crystal, symmetry, system, method, calculated band gap [eV]
MoNbSe4, Pmma, -, HSE12, 0.0
AgAl2Cu2Ni3, Pmmm, same cell size and shape as Pt3AgCu2Al2, hybrid DFT (HSE06), 0.0
C12H4Cl4S4, P2_1/c, at 1 GPa, rVV10, 2.0
C8H7BrO2, P-1, -1% (001) biaxial strain, rVV10, 2.2
RhAu4, Immm, -, vdW-DF-cx, 0.0
C2H2N6O4, P2_1/c, at 6 GPa, DD-RSH-CAM, 6.5
As2Ba6K3O3Sb, C2/m, -, hybrid DFT (HSE06), 1.0
In2Al2P3Sb, R3m, -1% biaxial strain in the (11-20) plane, DFT (r2SCAN), 0.0